formula & space group & system & method & remark & result \\
\hline
FeCoAu₄ & Pm & - & PBEsol+DMFT & - & largest long-lived d-shell local moment in the paramagnetic state 2.714 μB; maximum instantaneous local moment of a d shell 2.833 μB \\
CsCo2Se2 & I4/mmm & I substituting for Se, 1 in 10 & PBEsol+DMFT & - & largest long-lived d-shell local moment in the paramagnetic state 1.009 μB; maximum instantaneous local moment of a d shell 1.646 μB \\
A15 V3Pt & Pm-3n & Al substituting for Pt, 25% Al & PBEsol+DMFT & - & largest long-lived d-shell local moment in the paramagnetic state 0.283 μB; maximum instantaneous local moment of a d shell 1.910 μB \\
(110)-oriented Sc₃CoCu₂ surface & P4/mmm & 8.9 Å film & PBEsol+DMFT & - & largest long-lived d-shell local moment in the paramagnetic state 0.236 μB; maximum instantaneous local moment of a d shell 1.431 μB; QP mass enhancement 1.108 \\
BaTiBi3 & P63/mmc & (10-10) surface, 6.5 Å film & PBEsol+DMFT & - & largest long-lived d-shell local moment in the paramagnetic state 0.271 μB; maximum instantaneous local moment of a d shell 1.589 μB; QP mass enhancement 1.113 \\
HfCrP & - & film, in (001) orientation,, about 8 Å thick, with Fe for the outermost Hf & PBEsol+DMFT & - & largest long-lived d-shell local moment in the paramagnetic state 2.546 μB; maximum instantaneous local moment of a d shell 3.116 μB \\
HfTi₂NbN₄ & P4mm & - & PBEsol+DMFT & - & largest long-lived d-shell local moment in the paramagnetic state 0.113 μB; maximum instantaneous local moment of a d shell 1.602 μB \\
beta-Co & - & - & PBEsol+DMFT & - & largest long-lived d-shell local moment in the paramagnetic state 0.620 μB; maximum instantaneous local moment of a d shell 1.580 μB \\
FeCoNi2 & P4/mmm & - & PBEsol+DMFT & - & largest long-lived d-shell local moment in the paramagnetic state 2.378 μB; maximum instantaneous local moment of a d shell 2.663 μB \\
MgZrRhGa & F-43m & - & PBEsol+DMFT & - & largest long-lived d-shell local moment in the paramagnetic state 0.061 μB; maximum instantaneous local moment of a d shell 1.184 μB; QP mass enhancement 1.051 \\
CoPt₇ & Fm-3m & - & PBEsol+DMFT & - & largest long-lived d-shell local moment in the paramagnetic state 1.916 μB; maximum instantaneous local moment of a d shell 2.021 μB \\
LaCu₇O₁₂ & Im-3 & - & PBEsol+DMFT & - & largest long-lived d-shell local moment in the paramagnetic state 0.160 μB; maximum instantaneous local moment of a d shell 0.984 μB \\
W2V2S7Se & Cm & neutral W vacancy (next to 5 S and 1 Se), 24-atom cell & PBEsol+DMFT & - & largest long-lived d-shell local moment in the paramagnetic state 0.484 μB; maximum instantaneous local moment of a d shell 1.816 μB \\
Ni3GeTe2 & P63/mmc & sheet, 2 layers & PBEsol+DMFT & - & largest long-lived d-shell local moment in the paramagnetic state 0.078 μB; maximum instantaneous local moment of a d shell 0.991 μB; QP mass enhancement 1.248 \\
Ti₃VCN₃ & R3m & - & PBEsol+DMFT & - & largest long-lived d-shell local moment in the paramagnetic state 0.302 μB; maximum instantaneous local moment of a d shell 1.821 μB; QP mass enhancement 1.264 \\
rutile VO2 & P42/mnm & (110) surface, 6.4 Å film & PBEsol+DMFT & - & largest long-lived d-shell local moment in the paramagnetic state 0.727 μB; maximum instantaneous local moment of a d shell 1.624 μB; QP mass enhancement 2.423 \\
(010)-oriented Fe₅Ir surface & Cmmm & 8.6 Å film & PBEsol+DMFT & - & largest long-lived d-shell local moment in the paramagnetic state 2.804 μB; maximum instantaneous local moment of a d shell 2.950 μB \\
SrCu₂B₂O₆ & I4/mcm & - & PBEsol+DMFT & not the ground state & largest long-lived d-shell local moment in the paramagnetic state 0.836 μB; maximum instantaneous local moment of a d shell 0.931 μB \\
Li2MgMnF6 & R3 & neutral Mn-on-Mg antisite, 40-atom cell & PBEsol+DMFT & - & largest long-lived d-shell local moment in the paramagnetic state 4.917 μB; maximum instantaneous local moment of a d shell 4.925 μB \\
TiAl3-type Pd₃In & I4/mmm & Mg dopant on an In site, 1 in 8 & PBEsol+DMFT & - & largest long-lived d-shell local moment in the paramagnetic state 0.026 μB; maximum instantaneous local moment of a d shell 0.686 μB \\
FePt2Ni6 & C2/m & (001) surface, 7.2 Å film & PBEsol+DMFT & - & largest long-lived d-shell local moment in the paramagnetic state 2.692 μB; maximum instantaneous local moment of a d shell 2.870 μB \\
full-Heusler Co₂FeAl & - & Ge dopant on an Al site, 1 in 8 & PBEsol+DMFT & - & largest long-lived d-shell local moment in the paramagnetic state 2.574 μB; maximum instantaneous local moment of a d shell 2.780 μB \\
FeIr₃ & Pm-3m & In dopant on a Fe site, 1 in 8 & PBEsol+DMFT & - & largest long-lived d-shell local moment in the paramagnetic state 1.088 μB; maximum instantaneous local moment of a d shell 2.107 μB \\
LaScNi₂Sn₂ & P-3m1 & - & PBEsol+DMFT & - & largest long-lived d-shell local moment in the paramagnetic state 0.059 μB; maximum instantaneous local moment of a d shell 0.988 μB; QP mass enhancement 1.186 \\
α-Sr2VO4 & I4/mmm & - & PBEsol+DMFT & - & largest long-lived d-shell local moment in the paramagnetic state 0.666 μB; maximum instantaneous local moment of a d shell 1.575 μB \\
CoCrP₂ & P2₁/m & Fe dopant on a Co site, 25% Fe & PBEsol+DMFT & - & largest long-lived d-shell local moment in the paramagnetic state 0.402 μB; maximum instantaneous local moment of a d shell 1.916 μB \\
CoSn₂ & I4/mcm & - & PBEsol+DMFT & - & largest long-lived d-shell local moment in the paramagnetic state 0.174 μB; maximum instantaneous local moment of a d shell 1.392 μB \\
CrWN₂ & Cm & - & PBEsol+DMFT & - & largest long-lived d-shell local moment in the paramagnetic state 2.369 μB; maximum instantaneous local moment of a d shell 2.805 μB \\
Fe₁₃Ge₃ & Pm-3m & - & PBEsol+DMFT & - & largest long-lived d-shell local moment in the paramagnetic state 2.313 μB; maximum instantaneous local moment of a d shell 2.575 μB \\
YVO4 & I41/amd & As substituting for O, 1 in 24 & PBEsol+DMFT & - & largest long-lived d-shell local moment in the paramagnetic state 0.276 μB; maximum instantaneous local moment of a d shell 1.567 μB \\
CrSbSe & P2₁3 & neutral Se antisite on the Cr site, 24-atom cell & PBEsol+DMFT & - & largest long-lived d-shell local moment in the paramagnetic state 3.648 μB; maximum instantaneous local moment of a d shell 3.826 μB \\
Fe₆InGe & P4/mmm & - & PBEsol+DMFT & - & largest long-lived d-shell local moment in the paramagnetic state 2.099 μB; maximum instantaneous local moment of a d shell 2.479 μB \\